Computed values

Crystal	Symmetry	Method	Result
rhombohedral Br3 Sn1 Tl1	R3c	r2SCAN+rVV10	electron density-of-states effective mass 3.3 m_0; effective density of states for electrons at T = 300 K 1.5e+20 per cm³; gap to the next-higher conduction band 0.00 eV; hole effective mass 2.4 m_0; effective hole mass for density of states calculations 2.1 m_0; 300 K effective density of valence-band states NV 7.4e+19 per cm³
monoclinic Cs3 Cu1 F9 Pb2	C2/m	r²SCAN	electron density-of-states effective mass 5.3 m_0; effective density of states for electrons at T = 300 K 3e+20 per cm³; splitting between the lowest CB and the next like-spin CB 2.50 eV; hole effective mass 6.0 m_0; effective hole mass for density of states calculations 6.9 m_0; 300 K effective density of valence-band states NV 4.6e+20 per cm³
C16H12N2OS	P-1	r2SCAN+rVV10	electron density-of-states effective mass 10 m_0; effective density of states for electrons at T = 300 K 8.4e+20 per cm³; gap to the next-higher conduction band 0.01 eV; hole effective mass 16 m_0; effective hole mass for density of states calculations 7.7 m_0; 300 K effective density of valence-band states NV 5.4e+20 per cm³
La2S3	C2/m	r2SCAN+rVV10	electron density-of-states effective mass 1.4 m_0; effective density of states for electrons at T = 300 K 4.1e+19 per cm³; gap to the next-higher conduction band 0.35 eV; hole effective mass 2.2 m_0; effective hole mass for density of states calculations 3.0 m_0; 300 K effective density of valence-band states NV 1.3e+20 per cm³
monoclinic Li1 O4 Pt1 Rb3	C2/c	r²SCAN	electron density-of-states effective mass 24 m_0; effective density of states for electrons at T = 300 K 3e+21 per cm³; splitting between the lowest CB and the next like-spin CB 0.11 eV; hole effective mass 13 m_0; effective hole mass for density of states calculations 16 m_0; 300 K effective density of valence-band states NV 1.7e+21 per cm³
C14H10BrN3O3S	P-1	r2SCAN+rVV10	electron density-of-states effective mass 5.6 m_0; effective density of states for electrons at T = 300 K 3.4e+20 per cm³; gap to the next-higher conduction band 0.13 eV; hole effective mass 12 m_0; effective hole mass for density of states calculations 9.4 m_0; 300 K effective density of valence-band states NV 7.2e+20 per cm³
orthorhombic Cu1 O2 Sr1	Cmcm	r²SCAN	electron density-of-states effective mass 9.2 m_0; effective density of states for electrons at T = 300 K 7e+20 per cm³; splitting between the lowest CB and the next like-spin CB 0.11 eV; hole effective mass 0.91 m_0; effective hole mass for density of states calculations 4.6 m_0; 300 K effective density of valence-band states NV 2.5e+20 per cm³
monoclinic Ba2 Na3 S6 U1	C2/m	r2SCAN+rVV10	electron density-of-states effective mass 14 m_0; effective density of states for electrons at T = 300 K 1.3e+21 per cm³; splitting between the lowest CB and the next like-spin CB 0.01 eV; effective hole mass for density of states calculations 22 m_0; 300 K effective density of valence-band states NV 2.6e+21 per cm³; separation of the two highest valence bands in the VBM spin channel 0.46 eV
tetragonal Cd1 P4 Si2 Zn1	I-4	r²SCAN	electron density-of-states effective mass 0.52 m_0; effective density of states for electrons at T = 300 K 9.5e+18 per cm³; gap to the next-higher conduction band 0.46 eV; hole effective mass 0.57 m_0; effective hole mass for density of states calculations 0.83 m_0; 300 K effective density of valence-band states NV 1.9e+19 per cm³
trigonal Mg1 O6 Sn1 Te1	P321	r²SCAN	electron density-of-states effective mass 0.34 m_0; effective density of states for electrons at T = 300 K 5e+18 per cm³; gap to the next-higher conduction band 1.93 eV; hole effective mass 8.6 m_0; effective hole mass for density of states calculations 22 m_0; 300 K effective density of valence-band states NV 2.6e+21 per cm³
1T-TiS2	P-3m1	r2SCAN+rVV10	electron density-of-states effective mass 1.9 m_0; effective density of states for electrons at T = 300 K 6.7e+19 per cm³; gap to the next-higher conduction band 1.45 eV; hole effective mass 0.26 m_0; effective hole mass for density of states calculations 0.76 m_0; 300 K effective density of valence-band states NV 1.7e+19 per cm³
monoclinic Br6 Cu1 Ir1 Rb1	C2	r2SCAN+rVV10	electron density-of-states effective mass 5.6 m_0; effective density of states for electrons at T = 300 K 3.3e+20 per cm³; splitting between the lowest CB and the next like-spin CB 1.85 eV; energy offset to the CBM of the other spin channel 1.87 eV; hole effective mass 7.3 m_0; effective hole mass for density of states calculations 6.5 m_0
NaAgNpCl6	P-31c	r2SCAN+rVV10	electron density-of-states effective mass 15 m_0; effective density of states for electrons at T = 300 K 1.5e+21 per cm³; splitting between the lowest CB and the next like-spin CB 0.00 eV; energy offset to the CBM of the other spin channel 0.54 eV; hole effective mass 6.1 m_0; effective hole mass for density of states calculations 5.7 m_0
C8H10Br2CdN6O2	P-1	r2SCAN+rVV10	electron density-of-states effective mass 7.2 m_0; effective density of states for electrons at T = 300 K 4.8e+20 per cm³; gap to the next-higher conduction band 0.01 eV; hole effective mass 9.0 m_0; effective hole mass for density of states calculations 7.8 m_0; 300 K effective density of valence-band states NV 5.5e+20 per cm³
rhombohedral Am1 K6 O6	R-3	r²SCAN	electron density-of-states effective mass 10 m_0; effective density of states for electrons at T = 300 K 8.3e+20 per cm³; splitting between the lowest CB and the next like-spin CB 0.76 eV; energy offset to the CBM of the other spin channel 1.55 eV; hole effective mass 14 m_0; effective hole mass for density of states calculations 9.2 m_0
rhombohedral Br6 Na2 Pb1 Sr1	R3	r2SCAN+rVV10	electron density-of-states effective mass 1.3 m_0; effective density of states for electrons at T = 300 K 3.7e+19 per cm³; gap to the next-higher conduction band 0.40 eV; hole effective mass 3.7 m_0; effective hole mass for density of states calculations 8.2 m_0; 300 K effective density of valence-band states NV 5.9e+20 per cm³